Computed values

* palladium dioxide (PdO2) (C2/m, No. 12): r²SCAN+rVV10 shear modulus 55 GPa, Young's modulus 141 GPa
* Ti19CuN20 (Imma, No. 74): DFT (r2SCAN) shear modulus 187 GPa, Young's modulus 462 GPa